Calculated properties

Al2Se3(110) surface (Imm2), 18.1 Å film by HSE06 -> computed band gap 2.99 eV; vs measured: bulk Al2Se3 (α): band gap 3.1 eV
TiSnSe4 (P-3m1), Hf incorporated on the Sn sublattice (Hf(Sn)), 1 in 8 by r2SCAN+D3(BJ) -> lattice constant a 3.694 Å, lattice constant c 24.53 Å, mean distance from the doped site to its 6 nearest neighbours 2.663 Å, change in volume per atom -0.164 %
In2ZrF6(010) surface (C2/m), 11.6 Å film by HSE06 -> mean distance to the nearest neighbour 2.112 Å, distance between the film's outermost nuclei 10.25 Å, shortest distance between two atoms 1.944 Å
FrKCl2 (R-3m), neutral interstitial Li (Li(i)), 28-atom cell by r2SCAN -> largest shift of a host atom 0.680 Å
Zr5Zn2Sn (Fmmm), neutral Zn vacancy (V(Zn)) (site 1 of 2), 32-atom cell by HSE06 -> density of states within about 0.4 eV of the Fermi level 0.946 states/eV per atom
La12Y3In (P4/mmm), neutral La vacancy (site 1 of 5), 32-atom cell by r2SCAN -> mean outward shift of the defect site's first shell of neighbours -0.064 Å
VPd (Pnma) by r2SCAN -> volume 13.9 Å³/atom
Bi2AsS2 (C2/m) by HISS -> computed smallest direct gap 0.963 eV
Tl2MnGeCl6 (R-3), neutral Ge antisite on the Tl site (Ge(Tl)), 30-atom cell, from the pure elements by r2SCAN+rVV10 (remark: not the ground state; doubtful: it includes the strain energy of another functional's geometry) -> formation energy 3.08 eV
MgCdSSe (Pmc21), (010) surface, 14.4 Å film by HSE06 -> mean distance to the nearest neighbour 2.505 Å, distance between the film's outermost nuclei 12.35 Å, shortest distance between two atoms 2.459 Å
La4Zn4SiGe3 (Imm2) by PBEsol -> density of states within about 0.4 eV of the Fermi level 0.610 states/eV per atom, shear modulus (Hill average) 58.68 GPa, Young's modulus (Hill average) 141.8 GPa, highest zone-centre vibration of the computed cell 328.1 cm⁻¹, energy of mixing from LaZnSi and LaZnGe in the P63/mmc structure -0.115 meV/atom, Poisson's ratio (Hill average) 0.208
Sc3CoIn (P63/mmc) by HSE06 -> density of states within about 0.4 eV of the Fermi level 0.588 states/eV per atom
Zr4InN2 (Cmcm), neutral Zr vacancy (V(Zr)) (3-fold site), 28-atom cell by PBEsol (remark: doubtful: it relaxed to a cell whose proportions differ from the given one's by over 8%) -> density of states within about 0.4 eV of the Fermi level 0.416 states/eV per atom
ScO2 (C2/m), Lu substituting for Sc, 1 in 8 by r2SCAN -> substitution energy -0.02 eV
BaGd2PdO5(101) surface (P4/mbm), 6.5 Å film by r2SCAN -> ionization energy 4.08 eV
Ga5P3Sb2 (Imm2) by PET-OMat-S (machine-learned potential) (remark: without LO-TO splitting) -> highest zone-center phonon frequency 353 cm-1
RbIn5S8 (C2/m), Se incorporated on the S sublattice (Se(S)) (site 4 of 4), 1 in 16 by LDA (remark: doubtful: it includes the strain energy of another functional's geometry) -> substitution energy 0.41 eV
Zr4OsRu3Fe4Sn4 (P-43m) by HISS -> energy of mixing from ZrRuFeSn and ZrOsFeSn in the P-43m structure 5.427 meV/atom
V2Rh9Al (P4/mmm), In incorporated on the Al sublattice (In(Al)), 1 in 4 by HSE06 -> density of states within about 0.4 eV of the Fermi level 0.504 states/eV per atom
VPO5 (P4/nmm) by HISS -> mean electron effective mass 2.30 m_e
SrBiAs(001) surface (Cmcm), 10.8 Å film by SG4 (remark: doubtful: it includes the strain energy of another functional's geometry) -> surface energy 0.54 J/m2
Y2GeMoO8 (I-4), In substituting for Ge, 1 in 4 by LDA -> computed widest gap near the Fermi level 2.233 eV, computed gap between filled and empty levels 0.000 eV
VMo6(10-11) surface (R-3m), 11.2 Å film by r2SCAN -> surface energy 3.32 J/m2
BeCd3Te4 (P-43m) by LAK -> volume 33.5 Å³/atom
Rb2MgMnF6 (Fm-3m), neutral F vacancy, 40-atom cell by PBEsol+U -> net spin moment of the cell 19 μB, largest spin moment on one atom 4.691 μB
NaTl2CrCl6 (P-3m1), (10-10) surface, 6.0 Å film by PBEsol -> electron affinity 4.08 eV
bandylite (H4CuBO4Cl), neutral Cl antisite on the Cu site (Cl(Cu)), 44-atom cell by TASK (remark: doubtful) -> computed gap between filled and empty levels 0.285 eV
ZnC4H2O4 (C2/c), P incorporated on the C sublattice (P(C)) (next to 1 H), 1 in 16 by PBEsol -> lattice constant a 7.090 Å, lattice constant b 6.629 Å, lattice constant c 13.57 Å, mean distance from the doped site to its nearest neighbour 1.423 Å, change in volume per atom 1.474 %
Ag2In (I41/amd) by PBEsol -> formation energy -0.04 eV/atom
L10 NbIr, W incorporated on the Nb sublattice (W(Nb)), 4.17% W by PBEsol -> density of states within about 0.4 eV of the Fermi level 0.801 states/eV per atom
Zr3TaS8 (R-3m), Bi incorporated on the Ta sublattice (Bi(Ta)), 1 in 4 by rVV10 -> substitution energy 1.94 eV
SrAgBiSe3(010) surface (P21/m), 4.2 Å film by r2SCAN+D3(BJ) -> electron affinity 3.42 eV